First-principles data

| Crystal | Symmetry | Method | Remark | Net moment [μB per atom] |
|---|---|---|---|---|
| Bi16Ti15MoO56 | P-1 | r2SCAN | the magnetic order is undecided | 0.02 |
| Ti<sub>2</sub>CuSb<sub>3</sub> | P-4m2, tetragonal | r2SCAN+rVV10 | the magnetic order is undecided | 0.08 |
| CaCu<sub>3</sub>Sn<sub>4</sub>O<sub>12</sub> | Im-3, cubic | r2SCAN+U | - | 0.15 |
| Pt2HfSi | Pnma | r2SCAN | - | 0.00 |
| pyrochlore Sm<sub>2</sub>Zr<sub>2</sub>O<sub>7</sub> | - | r2SCAN | 4f moments left out | 0.00 |
| Pb<sub>2</sub>ZnO<sub>5</sub> | Cmcm, orthorhombic | HSE06 | - | 0.00 |
| Sr<sub>3</sub>Cu<sub>2</sub>Fe<sub>2</sub>O<sub>5</sub>Se<sub>2</sub> | I4/mmm, tetragonal | r2SCAN | - | 0.00 |
| Bi<sub>2</sub>Al<sub>4</sub>O<sub>9</sub> | Pbam, orthorhombic | r2SCAN | - | 0.00 |
| Ca<sub>4</sub>RhZn | F-43m, cubic | r2SCAN | - | 0.00 |
| MgZr3N4 | I4/mmm | PBEsol | - | 0.00 |
| BiInSe3 | R3m | vdW-DF3-opt2 | - | 0.00 |
| Zr<sub>7</sub>TiO<sub>16</sub> | P1, triclinic | r2SCAN | - | 0.00 |
| In<sub>7</sub>Ga<sub>8</sub>Al<sub>16</sub>CrO<sub>48</sub> | C2, monoclinic | r2SCAN | the magnetic order is undecided | 0.04 |
| PdInSb | F-43m | r2SCAN+rVV10 | - | 0.00 |
| Rb<sub>3</sub>LaSb<sub>2</sub>O<sub>6</sub> | P-3m1, trigonal | r2SCAN | - | 0.00 |
| Pd<sub>6</sub>Ag<sub>3</sub>Ge | P2<sub>1</sub>/m, monoclinic | r2SCAN | - | 0.00 |
| YBi<sub>3</sub>Si<sub>6</sub>O<sub>18</sub> | P3, trigonal | r2SCANh | - | 0.00 |
| CdZn<sub>2</sub> | Fm-3m, cubic | r2SCAN | - | 0.00 |
| CuUF<sub>6</sub> | R-3, rhombohedral | r2SCAN+rVV10 | - | 0.12 |
| Mg30YNaO32 | P4/mmm | r2SCAN | - | 0.00 |
| Sc7GaAl24N32 | Cmm2 | r2SCANh | - | 0.00 |
| Zr<sub>2</sub>CrFe<sub>3</sub> | Amm2, orthorhombic | r2SCAN | - | 0.91 |
| Hf<sub>3</sub>ZnC<sub>2</sub> | P6<sub>3</sub>/mmc, hexagonal | r2SCAN | - | 0.00 |
| Nb<sub>2</sub>Se<sub>2</sub>S | P2<sub>1</sub>/m, monoclinic | r2SCAN+D4 | - | 0.00 |
| Sr<sub>24</sub>Sn<sub>3</sub>CO<sub>32</sub> | Pm-3m, cubic | r2SCANh | - | 0.00 |
| Ba<sub>3</sub>La<sub>2</sub>O<sub>6</sub> | P-3m1, trigonal | r2SCAN | - | 0.00 |
| ZrPdAl | Amm2, orthorhombic | r2SCAN | - | 0.24 |
| In<sub>2</sub>Cr<sub>3</sub>O<sub>8</sub> | C2/m, monoclinic | r2SCAN | the magnetic order is undecided | 0.00 |
| NiAs-type CoAs | - | r2SCAN+rVV10 | the magnetic order is undecided | 0.00 |
| Sn<sub>24</sub>Ge<sub>7</sub>O<sub>36</sub>(CO<sub>4</sub>) | P1, triclinic | r2SCANh | - | 0.00 |
| Ti3N2 | Immm | r2SCAN+rVV10 | - | 0.00 |
| oP10-CrB<sub>4</sub> | - | r2SCAN+rVV10 | - | 0.00 |